Computed values

formula, symmetry, system, functional, result
orthorhombic ordered NbAs0.5P0.5, "Imm2, No. 44", "+5.4% shear, axes [100] and [010]", GGA-PBE, average nearest-neighbor distance ⟨dNN⟩ 2.529 angstrom; shortest P–neighbor distance in the first coordination shell 2.513 angstrom; maximum first-shell bond length around phosphorus 2.635 angstrom
orthorhombic magnesium mercury zinc oxide (MgHg2ZnO4), "Pmmm, No. 47", at a pressure of 8 GPa, GGA-PBE, average DOS within approximately ±0.2 eV of the Fermi level 0.151 states/eV per atom
Sr2HfTiO6, Pmm2, -, GGA-PBEsol, "lowest zone-centre optic mode frequency (negative when imaginary) -143.6 cm-1; orientationally averaged electronic relative permittivity εr,∞ 5.024; directionally averaged long-wavelength refractive index 2.241"
orthorhombic WSiO4, "Pnc2, No. 30", -, AM05, volume 9.3 Å³/atom